DFT results

Formula; Symmetry; Case; Theory; Remark; Result
Ti-Fe-Tl compound TiFe3Tl2; P4/mmm; -; PET-OMat-S (machine-learned potential); -; volume 16.7 Å³/atom
cubic strontium disilicide; -; -; DFT-PBEsol; without LO-TO splitting; top optical phonon 420 cm-1
Ir-Co-Cu-Al compound IrCoCu2Al6; P-3m1; P-3m1 configuration, 33% heteroatomic pairs; DFT-HSE06; -; density of states within about 0.4 eV of the Fermi level 0.204 states/eV per atom
niobium silicide Nb3Si2; P4/mbm; -; DFT-PBEsol; -; "density 7.127 g/cm³; mean distance to the nearest neighbour 2.528 Å; lattice constant a 6.704 Å; lattice constant c 3.472 Å; mean distance from the Nb site to its first shell of neighbours 2.638 Å"
C7H4Br2O; P2_1/m; -; r2SCAN+D3(BJ); -; energy of formation -0.09 eV/atom
Ti-Pt-Ni-Hg compound TiPtNiHg; I-4m2; -; SevenNet-0 (machine-learned potential); doubtful: it relaxed to a cell whose proportions differ from the given one's by over 8%; volume 15.7 Å³/atom
Mg-In-Cd compound Mg4In3Cd; P4/mmm; -; MS1; -; density of states within about 0.2 eV of the Fermi level 0.356 states/eV per atom
lithium lutetium chloride LiLuCl4; I4_1/a; (100) plane strained biaxially by -1.2%; DFT-PBEsol; -; "energy relative to the unstrained cell 1.016 meV/atom; mean in-plane stress, positive in tension -0.171 GPa"
Fe5BPb2; I4/mcm; -; PET-OMat-S (machine-learned potential); -; "elastic constant C11 52.63 GPa; elastic constant C12 88.16 GPa; elastic constant C13 69.96 GPa; elastic constant C33 97.65 GPa; elastic constant C44 -45.09 GPa"
Ir-Pd compound IrPd2; Pnma; -; DFT-r2SCAN; -; density of states within about 0.4 eV of the Fermi level 1.383 states/eV per atom
C10H8BrAs3O2; P21/m; -; rVV10; -; lowest optical phonon at the zone centre (negative if imaginary) -142.8 cm⁻¹
MnB; Cmcm; -1.6% biaxial strain in the (010) plane; vdW-DF2; -; "density of states within about 0.2 eV of the Fermi level 0.811 states/eV per atom; mean Fermi velocity 2.273 10⁵ m/s; spin polarisation near the Fermi level 32.59 %; largest spin moment on one atom 1.476 μB"